The (1 0 0) surface plane of Ca2RuO4 (dicalcium ruthenate) (space group No. 14) (outermost layer O, subsurface Ca) was studied in r2SCAN meta-GGA, where its mean tensile surface stress (τ_11 + τ_22)/2 equals 0.7 N/m.
Within r2SCAN+rVV10 with HSE06 band edges, a Fe-for-Zn substitution (Fe(Zn)) in BaCaZnP2 (space group No. 36) is found to have a zero-phonon line (ZPL) for electron capture at q = +1 of 0.69 eV, a relaxation energy for electron capture in charge state +1 of 0.23 eV, an average phonon energy for electron capture in charge state +1 of 25 meV, a Huang–Rhys factor (lower bound) for electron capture in the +1 charge state of 9.0, a classical barrier height E_b for radiationless electron capture at defect charge +1 of 0.23 eV and an emission maximum assuming radiative electron capture by a center of charge +1 of 0.46 eV.
The (111) surface of TbAl2 (space group Fd-3m) (ending in half a plane of Tb over Al) was studied in r2SCAN meta-GGA, where its work function φ equals 3.51 eV.
Within r2SCAN meta-GGA, the Be-Ge pair (Be(Al)–Ge(Al)) in 2H-aluminum nitride is found to have a metastable (-/2-) double acceptor level above the valence band of 4.13 eV.
ordered Ga0.5Al0.5N(0 1 0) (space group No. 26) (outermost layer GaN, subsurface AlN, from the bulk band edges) was studied in HSE06 hybrid DFT, where its conduction band minimum below the vacuum level equals 2.28 eV.
A Eu-for-Pr substitution (Eu(Pr)) in NaPrO2 (space group No. 141) was studied in r2SCAN with HSE06 band edges (remark: 4f levels left out), where its (+/0) donor level above the valence band equals 0.86 eV, its (+/0) donor level below the conduction band equals 3.87 eV, its (0/-) acceptor level above the valence band equals 3.58 eV and its (0/-) acceptor level below the conduction band equals 1.16 eV.
A self-trapped hole in Cu2Al2TeSe3 (space group C2) was studied in r2SCAN meta-GGA (remark: no self-trapped carrier was found), where its trapping energy equals 0.00 eV.
Within r2SCAN meta-GGA, In-vacancy-assisted migration of In-site Be in In2O3 (indium(III) oxide) (space group No. 206) (bixbyite, q=-4) (remark: The guest and the vacancy have formal charges of one sign, so they may repel, and be kept together only by the definition) is found to have a barrier to long-range migration in three dimensions of 1.94 eV and a max. E_TS over solute jumps of 1.32 eV.